SiI3OH on tetragonal MoSi2(112) with Si termination by optB88-vdW//rev-vdW-DF2 (remark: the same calculation in rev-vdW-DF2 missed its lab check on binding energies) -> harmonic ΔG_ads at 200 °C, 10 Pa 0.50 eV, harmonic ΔG_ads at 300 °C, 10 Pa 0.79 eV, harmonic ΔG_ads at 400 °C, 10 Pa 1.07 eV